Calculated properties

Q: What does r2SCAN give for a Zn atom (bonded to 3 O; 2.95 Å from the defect) at interstitial H (charge -1; as a hydroxyl; nearest metals In at 2.7 Å, In at 2.8 Å, In at 2.8 Å, Ga at 2.8 Å and Ga at 2.9 Å) in amorphous InGaZnO4 of low density (4.75 g/cm³) (remark: not checked against measurements; a learned potential made the glass; it may ionize in a larger cell; metals trap two of the electrons, and in HSE06 such forms are almost never as stable as charge +1; includes a lasting rearrangement of the glass; without the cell's charged background, about 0.2 eV higher per unit of positive charge; with the core hole its sign may differ)?
A: The Zn 1s BE shift (initial state only) vs. mean Zn BE of the defect-free film is 0.87 eV and the Zn 1s BE shift (initial state only, same atom, defective minus pristine) is 0.28 eV.